First-principles data

r2SCAN+rVV10 predicts that wurtzite ZnO with Sc on 12.5% of the cation sites and compensating vacancies on 6.25% of the cation sites (stress-free, one quasi-random Zn39Sc6O48 cell, single domain) (remark: not checked against measurements) has a second-order elastic constant C11 of 174 GPa, a second-order elastic constant C12 of 113 GPa, a second-order elastic constant C13 of 93 GPa, a second-order elastic constant C33 of 142 GPa and a second-order elastic constant C44 of 34 GPa.